DFT results

At the r²SCAN+rVV10//rev-vdW-DF2 level, the Si-terminated HfSi(210) slab with SiBrN(CH3)2 adsorbed (bulk axes b < c < a) (remark: the same calculation in rev-vdW-DF2 missed its lab check) shows a formation energy relative to CH4(g), NH3(g), SiH4(g), HBr(g) and H2(g) of -0.70 eV.